Calculated properties

According to hybrid DFT (HSE06), a fluorine–chlorine defect pair (F_i–Cl_O) in monoclinic zirconium oxide (P21/c) (charge -1, spin 1/2, on the O site with 3 Zr at a mean 2.09 Å, about C1 symmetry, nucleus: Cl with 4 Zr at 2.48 to 2.85 Å, 5 O at 2.54 to 2.82 Å and 1 F at 2.55 Å, part of the defect, 2.48 Å from the atom with the most spin) (remark: the isotropic part lacks core polarization; in a test radical the isotropic part was over 25% off the all-electron value) has a ³⁵Cl isotropic HFCC of -4.19 MHz and an anisotropic ³⁵Cl hyperfine parameter b (A∥ = a + 2b) of -0.53 MHz.